First-principles data

The (100) surface of VPd5Au2 (I4/mmm) (7.9 Å film) was studied in PET-OMat-S (machine-learned potential), where its surface energy equals 1.43 J/m^2. Within MACE-MPA-0 (machine-learned potential), neutral Ni_As in Ca6NiAs2 (calcium nickel arsenide) (P-62m) (27 atoms per supercell, pure elements as reference) is found to have an E_f of 3.01 eV. Within HSEsol, rock-salt neodymium phosphide is found to have a maximum site-projected spin moment of 2.870 μ_B. Measurements on it find an ordered moment of 1.8 μB (cubic, for Nd, 4.2 K). Within hybrid DFT (HSE06), YRh2PdGa4 intermetallic (R-3m) is found to have a calculated band gap of 0.00 eV. Within DFT-LDA, Ag_Au (next to 5 Au and 6 Cu) in Au6Cu5 intermetallic (Immm) (site fraction 1/18) (remark: doubtful: the cells may differ in a second way, such as a distortion that only some of them made, so their differences needn't come from the stated change) is found to have a mean density of states in a window of roughly ±0.4 eV centred on EF of 0.289 states/eV per atom. Within HISS, As substituting for Se in AuGaSe2 (P42/m) (1 in 16) (remark: doubtful) is found to have a calculated width of the largest electronic gap close to EF of 1.842 eV. The (110) surface of HfIrSn intermetallic (F-43m) (11.1 Å thick layer) was studied in r2SCAN+SOC, where its mean density of states in a window of roughly ±0.2 eV centred on EF equals 0.818 states/eV per atom. Within DFT (r2SCAN), Na3CrH6 (sodium chromium hydride) (R-3) is found to have a lattice constant a of 5.437 Å and a c-axis length of 13.13 Å. Neutral Ru_Ni in RuIr6Ni intermetallic (P4/mmm) (simulation box of 32 atoms) was studied in vdW-DF-cx, where its mean density of states in a window of roughly ±0.4 eV centred on EF equals 1.004 states/eV per atom. Sb substituting for Si in Cu2SiTe3 (Fdd2) (1 in 4) was studied in WC, where its calculated HOMO-LUMO gap equals 0.000 eV. Within PBEsol+DMFT, W_Cr in LaCrFeP2 (lanthanum chromium iron phosphide) (I-4m2) (site fraction 1/5) is found to have a maximum long-time d-shell magnetic moment in the paramagnetic phase of 1.293 μ_B and an instantaneous d-shell moment (maximum over sites) of 2.301 μ_B. Within PBEsol+DMFT, Y2Pd2Si (yttrium palladium silicide) (C2/m) is found to have a maximum long-time d-shell magnetic moment in the paramagnetic phase of 0.016 μ_B, an instantaneous d-shell moment (maximum over sites) of 0.754 μ_B and a ratio of the quasiparticle effective mass to the band mass of 1.006.